Within the study of doping limits (r²SCAN, against HSE06's band edges), the mercury tantalum oxide Hg<sub>2</sub>Ta<sub>2</sub>O<sub>7</sub> (space group Fd-3m) is found to have a p-type doping limit above the valence-band top of 1.64 eV and a n-type doping limit below the conduction-band bottom of -0.64 eV.